At the GFN1-xTB (tight binding) level, Co4GeSi3 (R3) (+1% biaxial strain in the (0001) plane, other dimensions held) shows an E_strain of 2.988 meV/atom and a mean biaxial stress (tension positive) of 3.956 GPa. According to MEAM (force field), tetragonal FePt3 (#123) (+1.2% biaxial strain parallel to (001)) has an E_strain of 2.728 meV/atom and a mean biaxial stress (tension positive) of 2.456 GPa. According to SevenNet-0 (machine-learned potential), cubic Eu3GaO (#221) ([111] axis strained uniaxially by +3%) has an E_strain of 4.034 meV/atom and a stress along the uniaxial loading direction (positive for tension) of 1.765 GPa. According to GGA-PBE, orthorhombic MoO6Re (#65) (+0.75% biaxial strain parallel to (100)) has an E_strain of 2.340 meV/atom and a mean biaxial stress (tension positive) of 3.306 GPa.